Formula & Space group & System & Functional & Remark & Result \\
\hline
α-Al$_2$O$_3$ & - & substitutional Zr impurity at the Al site complexed with a substitutional Ge impurity at the Al site, charge +1, spin 1/2, about C3 symmetry, nucleus: Zr with 6 O at 2.04 to 2.08 Å, part of the defect, 2.74 Å from the atom with the most spin & PBEsol on HSE06 geometries & this charge is never the stable one & ⁹¹Zr quadrupole coupling constant C$_Q$ -21.7 MHz; spin density integrated over the atom's Voronoi cell 0.059 electrons \\
reaction SiH3CH3* → CH3* + SiH3* on Ni-terminated δ-Ni2Si(100) (axes b < a < c) precovered with 5.7 Cl per nm² & - & A = 1.05 nm² & RPBE//rev-vdW-DF2 & the layer rearranges into a higher form than its reference, and a lower one may exist; the barrier may be too low, as DFT didn't follow the whole path; the clean surface's value is doubtful & coverage-induced shift of the transition-state energy from its clean-surface value, both relative to the gas phase 0.88 eV \\
RhF$_6$···CH$_3$C(O)OH reactant complex on the gas-phase protonolysis pathway to Rh(CH$_3$C(O)O)F$_5$ + HF & - & multiplicity = 4 & PBE0-D3(BJ)//ωB97X-D3(BJ) & not checked against measurements & 298 K enthalpy referenced to the isolated reactants -99.1 kJ mol⁻¹ \\
amorphous gallium-zinc oxide (2:1 Ga:Zn) & - & O atom (bonded to 2 Ga and 1 Zn; 3.00 Å from the defect) at an O vacancy (charge 0; the missing O was bonded to 3 Ga; nearest metals Ga at 1.4 Å, Ga at 1.6 Å, Ga at 2.0 Å, Zn at 3.4 Å and Ga at 3.5 Å) & HSE06 on r2SCAN geometries & such values missed their lab check; a learned potential made the glass & ¹⁷O quadrupole coupling C_Q (eQV_zz/h) 6.21 MHz \\
O vacancy occupied by a single H atom in amorphous In-Sn-Zn-O (In:Sn:Zn = 1:1:1) & - & - & DFT (r2SCAN) & a learned potential made the glass; not checked against measurements; leaves out levels buried in the valence band; some of its traps are shallow in r2SCAN, and may ionise in a larger cell & standard deviation over sites of the occupied Kohn-Sham defect level, charge -1 0.23 eV \\
reaction HfCp(NH)Cl* → Hf(HCl)CpN* on Hf/N-terminated HfN(100) & - & - & r2SCAN+rVV10//rev-vdW-DF2 & the same calculation in rev-vdW-DF2 missed its lab check; probably too high; no saddle, and the path may rise further; a reactant or product has no intact minimum & peak energy of the proposed reaction pathway with respect to the adsorbed reactant 3.86 eV \\
4H-CSi & - & C self-interstitial complexed with a substitutional S impurity at the C site, 4H polytype, charge +1, spin 1/2, on the hexagonal site of C, about C1 symmetry, nucleus: C with 4 Si at 1.86 to 1.89 Å, 2.69 Å from the atom with the most spin & PBEsol on HSE06 geometries & - & ¹³C isotropic hyperfine parameter a$_{iso}$ 24.6 MHz; axial component b of the carbon-13 hyperfine tensor (A∥ = a + 2b) 3.07 MHz; spin density integrated over the atom's Voronoi cell 0.030 electrons \\
trigonal Al$_3$Ni$_2$ & P-3m1, trigonal & Rh in solid solution, element-rich limits at μ$_i$ = μ$_i$(pure element) or where a vacancy formation energy reaches zero, other compounds neglected & RPBE on r2SCAN geometries & the same calculation in r2SCAN missed its lab check; this route is in doubt & Ni-rich equilibrium activation enthalpy of diffusion via V_Al, with its most stable site as the zero of energy 3.28 eV; equilibrium activation energy for diffusion by the Al vacancy mechanism, relative to its most stable site (Al-rich limit) 6.75 eV \\
hexagonal NbSi$_2$ & P6$_2$22, hexagonal & freestanding [2-1-10]-oriented nanowire, 1.08 nm in diameter,, wire stoichiometry Nb$_{10}$Si$_{20}$, 30 atoms in the 1D unit cell & DFT (r2SCAN) & partly reconstructed from the ideal cut; magnetic here, unlike the bulk, perhaps spuriously; functionals differ widely on its moments; its moments gain little, and may vanish with more k-points & largest atomic moment, m$_{max}$ 0.21 μ_B; minimum local magnetic moment (negative if antiparallel to the largest) 0.00 μ_B; net magnetic moment per 30-atom cell (sum of atomic moments) 0.46 μ_B \\
antipolar orthorhombic (Pbca) HfO$_2$ doped with 12.5 cat.% La, charge-compensated by oxygen vacancies on 3.12% of the O sites & - & film constrained in plane to the (001) net of the polar phase, biaxially strained by 0%, own lowest-energy orientation, alloy modeled by one Hf$_{28}$La$_4$O$_{62}$ SQS & DFT (PBEsol) & not checked against measurements & ΔE relative to the polar Pca2_1 film 0.5 meV per formula unit \\
wurtzite CdS (P63mc) with Cl on 1.39% of the S sites (2.8×10²⁰ cm⁻³) & - & periodic array of neutral dopants, at the undoped r2SCAN+rVV10 lattice, no spin-orbit coupling & DFT (r2SCAN) & the same calculation in HSE06 missed its lab check & absorption-edge blueshift of the pristine host in the rigid-band approximation (RBA) at equivalent electron doping 0.768 eV; optical effective mass m*$_{opt}$ from rigidly filling the undoped host's conduction band with as many electrons 0.305 m_0; unscreened plasma energy E$_p$ for an equal density of conduction electrons in the frozen band structure of the undoped crystal 1.12 eV \\
tetragonal N$_5$Ta$_4$ & I4/m, tetragonal & substitutional Os impurity at the Ta site, element-rich limits at μ$_i$ = μ$_i$(pure element) or where a vacancy formation energy reaches zero, other compounds neglected & RPBE on r2SCAN geometries & not checked against measurements & solution energy of Os under Ta-rich conditions, relative to bulk Os 4.52 eV; solution energy of Os under N-rich conditions, relative to bulk Os 2.76 eV \\
initial complex formed between MoO(CH$_3$O)Cl$_3$ and CH$_3$OH in the gas phase before protolytic cleavage to MoO(CH$_3$O)$_2$Cl$_2$ and HCl & - & spin singlet & ωB97M-V//ωB97X-D3(BJ) & not checked against measurements & 298 K enthalpy referenced to the isolated reactants -66.5 kJ mol⁻¹ \\
amorphous indium-gallium oxide (1:5 In:Ga) & - & O atom (neighbours Ga at 1.84 Å (which has 4 O), Ga at 1.86 Å (4 O), In at 2.15 Å (5 O)), sample 6, generated by quenching, no defect introduced & r2SCAN ΔSCF & not checked against measurements; a learned potential made the glass & O 1s core-level shift (CLS) from the mean O binding energy in the pristine film 0.26 eV \\
Si(001)-(2×1):H at an in-plane strain of −1.5% & - & neutral N atom on Si's site, surface supercell of 2.29 nm² & RPBE//r2SCAN+rVV10 & r2SCAN+rVV10 missed its lab check & segregation energy from the ninth atomic layer to the top atomic layer, with that site's H released to the gas as ½ H$_2$, negative if favourable -1.50 eV \\
GaN & - & Al at an interstitial site, charge state +1 & hybrid DFT (HSE06) & - & Al–N distance to the 3 nearest N neighbors 1.92 Å; Al–N distance (4th nearest N atom) 1.99 Å; d$_{NN}$(Al–Ga) 2.21 Å \\